Simulation summary

Q: What does r2SCAN give for a Zn atom (bonded to 4 O; 3.48 Å from the defect) at interstitial H (charge -1; as H on metal; nearest metals Zn at 1.7 Å, Zn at 1.8 Å, Ga at 3.0 Å, Ga at 3.0 Å and Zn at 3.2 Å) in amorphous form of InGaZnO<sub>4</sub> (remark: such values missed their lab check; a learned potential made the glass; usually not the lowest form at this charge)?
A: The C_Q (e²qQ/h) of ⁶⁷Zn is -19.1 MHz and the quadrupole asymmetry parameter η is 0.53.

Task: estimate the PBE0-D3(BJ)//ωB97X-D3(BJ) result for the splitting of a free SbOBr<sub>3</sub> molecule into neutral SbBr<sub>3</sub> and O fragments (remark: not checked against measurements).
Answer: ΔE<sub>diss</sub>(0 K) 2.25 eV